{"formula": "one adsorbed Cu atom at a B-type step (triangular microfacet) of Cu(111) with an alternating Cu–Ag step edge", "xc": "transition-state theory on RPBE with r2SCAN+rVV10's prefactor", "remark": "the same calculation in r2SCAN+rVV10 missed its lab check on barriers; the adatom is metastable, as it's lower once it enters or rearranges the surface; the added element's arrangement is assumed; the prefactor is assumed, and may be tenfold off; only a scale, as the barrier is under 3 kT", "exchange rate per path for step descent at 250 °C [s⁻¹]": 1.3e+11, "exchange rate per path for step descent at 400 °C [s⁻¹]": 2.4e+11}
{"formula": "a single Cu adatom at a B step (with a triangular microfacet) of Rh(111)", "xc": "transition-state theory on r2SCAN+rVV10 with PBEsol's prefactor", "remark": "this method missed its lab check on barriers; the slab's magnetism may be an artefact; the prefactor is assumed, and may be tenfold off", "exchange rate per path for step descent at 25 °C [s⁻¹]": 210, "exchange rate per path for step descent at 100 °C [s⁻¹]": 21000, "exchange rate per path for step descent at 250 °C [s⁻¹]": 4.1e+06, "exchange rate per path for step descent at 400 °C [s⁻¹]": 7.6e+07}